Simulation summary

Calculations on the gas-phase addition pathway from MoOF4 + HI to Mo(OH)F4I with transition-state theory with Eckart tunneling on ωB97M-V//ωB97X-D3(BJ) (remark: not checked against measurements; may be far slower at low pressure) yield a log₁₀ reaction probability per collision (100 °C, high-pressure limit) of -21.2, a log₁₀ reaction probability per collision (200 °C, high-pressure limit) of -17.6, a log₁₀ reaction probability per collision (300 °C, high-pressure limit) of -15.2 and a log₁₀ reaction probability per collision (400 °C, high-pressure limit) of -13.4.
Calculations on the gas-phase reaction HfI4 + B(OH)(OSiH3)2 → Hf(OB(OSiH3)2)I3 + HI (second reactant: a molecular model of boron's hydroxyl; surface modeled: silica) with transition-state theory with Eckart tunneling on ωB97M-V//ωB97X-D3(BJ) (remark: not checked against measurements; another of the model's groups binds in the highest saddle, which may lie too low) yield a log₁₀ reaction probability per collision (100 °C, high-pressure limit) of -6.6, a log₁₀ reaction probability per collision (200 °C, high-pressure limit) of -6.5, a log₁₀ reaction probability per collision (300 °C, high-pressure limit) of -6.4 and a log₁₀ reaction probability per collision (400 °C, high-pressure limit) of -6.4.